Calculated properties

With r²SCAN, we obtain for NaAg2InF8 (I422) an effective mass of holes in the c direction of 34 m₀. Calculations on RaLa3Ni2O8 (Amm2) with r²SCAN+U yield an effective mass of holes in the c direction of 0.99 m₀, a m_h* along b of 1.1 m₀ and a hole effective mass along the a axis of 5.8 m₀. With r²SCAN+rVV10, we obtain for C₁₇H₁₅ClO₅ (P1̄) a hole effective mass at 16 degrees from the direction perpendicular to the bc plane of 38 m₀. With r²SCAN+rVV10, we obtain for C₉H₉NO₄ (P1̄) a hole effective mass along the a axis of 1.3 m₀ and a hole effective mass at 7° from [011̄] of 26 m₀. Calculations on Rb3Ca2SnCl9 (P-3m1) with r²SCAN+rVV10 yield a m* of holes parallel to the (001) plane of 4.6 m₀ and an effective mass of holes in the c direction of 39 m₀. Calculations on Rb₂NaAlAs₂ (Ibam) with r²SCAN+rVV10 yield an effective mass of holes in the c direction of 0.97 m₀, a hole effective mass along the a axis of 2.3 m₀ and a m_h* along b of 41 m₀. Calculations on Rb2ReClF5 (I4mm) with r²SCAN yield a m* of holes parallel to the (001) plane of 21 m₀. With r²SCAN, we obtain for tetragonal YSF a m* of holes parallel to the (001) plane of 0.50 m₀ and an effective mass of holes in the c direction of 7.8 m₀.